Computed values

gaseous PO2, name: phosphorus dioxide; binary-encounter-Bethe (BEB) theory on Hartree-Fock orbitals with an ωB97M-V threshold (remark: this method missed its lab check); maximum total electron ionization cross section σ_max 4.98 Å²
pristine (110) facet of rutile-type TiO2, C atom (in C2H6N; bonded to 3 H and N; one of 2 alike) of reacted Hf(NMe2)4 (split into C6H18HfN3 (on O and Ti) and C2H6N (on Ti)), θ = 0.87 nm⁻²; r2SCAN ΔSCF on r2SCAN+rVV10 geometries (remark: not checked against measurements; other products may be lower); C 1s CLS referenced to C bonded to 3 H and N in free Hf(NMe2)4, average of 8 like atoms 0.27 eV; C 1s ΔE_i, initial-state part, relative to C bonded to 3 H and N in gaseous Hf(NMe2)4, averaged over 8 such atoms 1.58 eV; final-state effect on the carbon 1s binding-energy shift relative to carbon bonded to 3 H and N in gas-phase Hf(NMe2)4, averaged over 8 such sites -1.31 eV
product complex of the gas-phase abstraction Ir(acac)(CO)2 + O → Ir(CH3C(O)CHC(CH2)O)(CO)2 + OH, triplet; acac: acetylacetonate; PW6B95-D3(BJ)//ωB97X-D3(BJ) (remark: not checked against measurements); enthalpy minus the summed enthalpies of the isolated reactants, all at 298 K -137.2 kJ mol⁻¹
sinoite (disilicon dinitride oxide), complex of substitutional Al on the Si site and substitutional Al on the Si site, charge +1, spin 3/2, about C1 symmetry, nucleus: Si with 1 O at 1.61 Å and 3 N at 1.71 to 1.74 Å, 1.74 Å from the atom with the most spin, mean of 2 alike; PBEsol on HSE06 geometries (remark: not a gapped ground state in this method; the isotropic part lacks core polarization); ²⁹Si isotropic hyperfine coupling constant 6.88 MHz; ²⁹Si anisotropic HFCC A_aniso (A∥ = A_iso + 2A_aniso) 0.15 MHz
chlorine-modified germanium (100) (starting surface: clean, p(2×2) asymmetric dimers, amount added: 12.5 atoms/nm²), recoil ejection of GeCl2 from the surface, one run with GeCl2 recoiling as a unit at an initial 3.313 eV along the outward normal, bound to the surface by 2 Ge–Ge bonds, its Ge starting 1.46 Å below the uppermost atom, 1.28 nm² supercell at 0 K; r2SCAN molecular dynamics; F_restoring on GeCl2 at t = 386.46 fs 0.11 eV/Å; F_restoring on GeCl2 at t = 493.64 fs 0.06 eV/Å; F_restoring on GeCl2 at t = 605.27 fs 0.04 eV/Å
rutile tin(IV) oxide, substitutional Mo on the Sn site, net magnetization 1 μB (q = +1), 2 μB (q = 0); r2SCAN + one-dimensional multiphonon theory with HSE06 coupling (remark: one charge would lose its carrier to a band; other routes probably dominate; depends on where the coupling is taken; such values missed their lab check badly, and real capture can be far faster); direct nonradiative multiphonon hole capture cross section at room temperature, initial charge state 0 6.1e-20 cm²
monoclinic (P21/c) ZrO2 with Sc on 12.5% of the cation sites and compensating vacancies on 3.12% of the O sites, clamped to the polar phase's (001) plane at 0% biaxial strain, in its own lowest orientation, one quasi-random Zr28Sc4O62 cell; r2SCAN+rVV10; monoclinic cell angle 98.7 degrees; unit-cell volume per cation site 34.70 Å^3; mean biaxial stress (tension positive) -1.7 GPa
2H-MoTe2 (P63/mmc) with a substitutional Sb_Te density of 5.4×10²⁰ cm⁻³ (2.08% of the Te sublattice), ordered uncharged dopants in a bulk layered crystal, r2SCAN+rVV10-optimized lattice of the undoped material, spin-orbit effects ignored; r2SCAN on r2SCAN+rVV10 geometries (remark: not checked against measurements; the sampled k-points may miss some valleys); Fermi energy below the valence band edge for jellium doping of the pure host to the same hole density 0.138 eV
amorphous Si3N4 with 4.3 NH2 and 4.3 NH per nm², etch step (*N)2(*NH)Si(NH2) + HF(g) + H2O(g) → (*N)(*NH)SiF(NH2) + *NH + H2O(g) (HF breaking the Si-N back bond (to *N), with H2O as the proton's relay), at the Si that starts bonded to N at 1.71, N at 1.71, N at 1.81 and N at 1.85 Å, whose 1.81 Å bond breaks, 1.16 nm² cell; r2SCAN+rVV10 (remark: not checked against measurements; one patch of a glass that a learned potential made; one site of one small amorphous model; the surface is metastable, as it has a lower form); ΔE_ads of the co-adsorbed reactant pair (negative if favorable) -1.74 eV; energy of the separated products relative to the separated reactants for the best site found -2.28 eV
clean Ir(111) surface, band of the rock of CH3 bonded to N (the highest in wavenumber of 3 such; one mode per cell) at the reacting site before the step SiMe3* → SiMe2* + Me* (earlier: SiMe3(NMe2) dissociates at its bond to NMe2), 1.0 nm² surface cell; r2SCAN+rVV10 (remark: not checked against measurements); absolute IR intensity A per cell (E-field perpendicular to the surface) 0.7 km/mol
cubic titanium(III) nitride (TiN) [Fm-3m], cleavage along a (100) plane doped with Sc at Ti sites, Sc sheet, 2.79 per nm² or 1 per 4 primitive cells of the plane, charge-balanced cell, separation between atomic planes 2.12 Å apart, outermost atoms Ti and N on either side; PBEsol on rescaled r2SCAN geometries (remark: not checked against measurements); E_seg per Sc atom (bulk → relaxed cleavage surface, negative values weaken cohesion) -0.35 eV; relative change in relaxed cleavage energy compared with the pristine crystal -5.3 %; relaxed W_sep (total for the two surfaces) 2.82 J/m²
rhombohedral Bi2Te3 [R-3m], Nb on Bi's site; DD-RSH-CAM; nearest-neighbour distance d_NN of Nb (neighbour: Te), charge +2 2.72 Å; displacement of Nb from the lattice site in charge state +2 0.12 Å; nearest-neighbour distance d_NN of Nb (neighbour: Te), charge +1 2.81 Å; displacement of Nb from the lattice site in charge state +1 0.19 Å; nearest-neighbour distance d_NN of Nb (neighbour: Te), charge 0 2.87 Å; displacement of Nb from the lattice site in charge state 0 0.24 Å
amorphous In-Ga oxide (In:Ga = 2:1), In atom (with a share of the trapped electrons; neighbours O at 2.10, 2.18 and 2.40 Å; H at 2.11 Å; nearest metal In at 2.82 Å; 1.4 Å from the defect) at an O vacancy with one H 2.6 Å away (charge -1; as H on metal; the missing O was bonded to 2 In and 1 Ga; the metals nearest to the vacant site are In at 1.4 Å, In at 1.9 Å, Ga at 2.2 Å, In at 3.4 Å and In at 3.4 Å); r²SCAN (remark: not checked against measurements; a learned potential made the glass; metals trap two of the electrons, and in HSE06 such forms are almost never as stable as charge +1; without the cell's charged background, about 0.2 eV higher per unit of positive charge; with the core hole its sign may differ); In 1s binding energy shift without final-state effects, relative to the In average in the defect-free film 0.51 eV; change in the atom's initial-state In 1s binding energy on introducing the defect 1.09 eV
B1 magnesium monoxide, substitutional Hg on the Mg site, charge -1, spin 1/2, about Oh symmetry, nucleus: O with 5 Mg at 1.93 to 2.12 Å and 1 Hg at 2.36 Å, 2.36 Å from the atom with the most spin, mean of 6 alike; PBEsol on HSE06 geometries; a_iso(¹⁷O) -96.4 MHz; axial component of the ¹⁷O hyperfine tensor, (A∥ − A_iso)/2 -10.8 MHz; oxygen-17 quadrupole coupling constant (QCC) -0.15 MHz; spin density integrated over the atom's Voronoi cell 0.077 electrons
hydroxyl-covered hexagonal La2O3(0001) bearing 10.0 OH groups per square nanometer, surface O atom (bonded to 3 La, and to In of the adsorbate; 0.8 Å below the adsorbate-free surface's top heavy atom) beside the adsorbed product of the step O-H* + InMe3 → O-InMe2* + CH4, θ = 0.83 nm⁻²; r2SCAN ΔSCF on r2SCAN+rVV10 geometries (remark: its lab check passed, but had no case like this; one of several forms of this termination; the surface is metastable, as it has a lower form; the substrate's O line converged slowly; the product may have lower forms); initial-state contribution to the O 1s core-level shift relative to the substrate peak 0.36 eV
In-Zn-O in the amorphous phase (In:Zn at. ratio 5:1), In atom (bonded to 5 O; 3.29 Å from the defect) at interstitial H (charge -1; as a hydroxyl; nearest metals In at 2.6 Å, In at 2.6 Å, In at 2.7 Å, Zn at 2.9 Å and In at 2.9 Å); r²SCAN (remark: such values missed their lab check, which had only other elements; a learned potential made the glass; it may ionize in a larger cell; metals trap two of the electrons, and in HSE06 such forms are almost never as stable as charge +1; includes a lasting rearrangement of the glass); C_Q (e²qQ/h) of ¹¹⁵In -179 MHz; quadrupolar asymmetry 0.83
reaction Cu(P(CH3)3)(acac)(g) + 7 AlH(CH3)2(g) → CuAl2(s) + Al(acac)(CH3)2(g) + 4 Al(CH3)3(g) + P(CH3)3(g) + 7/2 H2(g), acac: acetylacetonate; rev-vdW-DF2 (remark: this method missed its lab check, putting depositions too far uphill); electronic reaction energy ΔE_r -5.98 eV; reaction Gibbs energy at 200 °C with all gaseous species at partial pressures of 1 bar -5.90 eV; reaction Gibbs energy at 300 °C with all gaseous species at partial pressures of 1 bar -5.91 eV; reaction Gibbs energy at 400 °C with all gaseous species at partial pressures of 1 bar -5.92 eV
clean Cu(111) surface, surface Cu atom (bonded to 9 Cu, and to Cl of the adsorbate; 0.1 Å above the adsorbate-free surface's top heavy atom; one of 6 alike) beside the adsorbed product of the step SiH2Cl* → SiH2* + Cl* (earlier: SiH2Cl2 dissociates at its bond to Cl), θ = 1.14 nm⁻²; r2SCAN on r2SCAN+rVV10 geometries (remark: the product may have lower forms); Bader effective charge of copper in the ground state 0.14 e; QTAIM charge of Cu in the presence of the core hole, including the hole's charge 0.64 e; max–min spread in initial-state Cu 2p3/2 chemical shifts among like atoms 0.19 eV
orthorhombic hafnium dioxide (HfO2) [Pca2_1], complex of substitutional La on the Hf site and substitutional La on the Hf site, charge state -1, total spin 1/2, approximate point group C1; DD-PBE0 on HSE06 geometries (remark: this charge is never the stable one; the defect's images may have set the spin's place; the electron may be partly the host's own); total net spin on hafnium atoms -0.04 electrons; total net spin on lanthanum atoms 0.01 electrons; total net spin on oxygen atoms 1.03 electrons
Pd adatom at a close-packed step edge on Pd(100); RPBE (remark: the same calculation in r2SCAN+rVV10 missed its lab check on metal adatoms; the slab's magnetism may be an artefact); adatom adsorption energy at the lower step edge, referenced to the isolated atom (negative if bound) -2.839 eV
bare CoSi2(111), ending in a Si-Co-Si trilayer, ordered monolayer of the amine C4H11N (R-NH2 → RNH2*, R = butyl), 3.28 molecules per nm², 2 per cell; rev-vdW-DF2 (remark: not checked against measurements); bare-substrate work function 5.32 eV
a-InGaZnO (In:Ga:Zn = 1:3:2), O atom (bonded to 1 In and 2 Ga; 2.72 Å from the defect) at an O vacancy holding two H (charge 0; as two H on metals; the missing O was bonded to 2 Ga and 2 Zn; nearest metals Zn at 1.9 Å, Ga at 2.0 Å, Ga at 2.1 Å, Zn at 2.4 Å and Zn at 3.4 Å); LAK on r2SCAN geometries (remark: such values missed their lab check; a learned potential made the glass); ¹⁷O C_Q 5.10 MHz
wurtzite gallium mononitride, substitutional Ta on the Ga site, charge +1, spin 1/2, about Cs symmetry, nucleus: Ga with 4 N at 1.92 to 1.96 Å, 3.27 Å from the atom with the most spin, mean of 2 alike; HSE06; ⁶⁹Ga quadrupole coupling constant 11.8 MHz; η_EFG 0.61; spin density integrated over the atom's Voronoi cell 0.013 electrons; PAW-sphere s spin population of the atom 0.007 electrons; integrated p spin density inside the atomic PAW sphere 0.008 electrons
SiH2Cl2* → SiHCl2* + H* on Co/Si-terminated CoSi(100) with 3.4 preadsorbed CO per nm², supercell area of 1.17 nm²; harmonic transition-state theory on rev-vdW-DF2 (remark: this method missed its lab check on clean surfaces' barriers); log10 k_f(200 °C) in s⁻¹ 10.5; log10 k_f(300 °C) in s⁻¹ 11.0; log10 k_f(400 °C) in s⁻¹ 11.3; base-10 logarithm of the per-site reverse rate constant in s⁻¹ at 300 °C and unit coverages 11.3; base-10 logarithm of the reaction probability per incident gas molecule at 300 °C, if not blocked by the layer 0.0